Calculated properties

crystal, space group, method, result
La2Ni4Ge3As, P4mm, DFT (r2SCAN), EFG V_zz (As) 12.3 ×10²¹ V/m²; electric field gradient asymmetry η at the arsenic nucleus 0.00; As NQCC (absolute value) 92.4 MHz; As NQR frequency ν_NQR (highest line) 46.2 MHz
silicon monoselenide (SiSe), Imma, r2SCAN+rVV10, EFG V_zz (Si) -3.19 ×10²¹ V/m²; electric field gradient asymmetry η at the silicon nucleus 0.96; EFG V_zz (Se) -38.9 ×10²¹ V/m²; electric field gradient asymmetry η at the selenium nucleus 0.34
C22H20Ag2F6N4O6S2, P-1, r2SCAN+rVV10, F 2p PDOS per atom integrated over occupied states 5.1; occupied F 2p band centre relative to the VBM -6.59 eV
TeSO5, P-1, r2SCAN+rVV10, C44 33.5 GPa; C55 33.6 GPa; C66 23.8 GPa; C14 -1.3 GPa; C15 -8.5 GPa; C16 -5.0 GPa
lanthanum yttrium antimonide LaYSb, I4/mmm, r2SCAN+rVV10, "real dielectric function ε_1(633 nm) 3.9; optical dielectric constant (imaginary part, 633 nm) 8.2"
Ba2CaAmO6, P21/c, hybrid DFT (HSE06), computed energy gap 2.39 eV
francium rubidium silver arsenide FrRb2Ag3As2, R-3m, DFT (r2SCAN), "E_g (r2SCAN, no SOC) 1.48 eV"
Y-Nb-Ni compound YNb2Ni9, R-3m, DFT (r2SCAN), saturation magnetisation μ_0M_s 0.19 T; spin polarization ratio at the Fermi level -14 %